DFT results

When atomic H on O-precovered Mo(110) (14.3 O/nm²) (1.12 nm² cell) is calculated with rev-vdW-DF2 (remark: the layer rearranges into a higher form than its reference, and a lower one may exist; an adsorbed atom has sunk below the surface; the search may have missed a lower arrangement of the layer), the d$_{min}$(H–Mo), adsorbate H to surface Mo is 1.84 Å.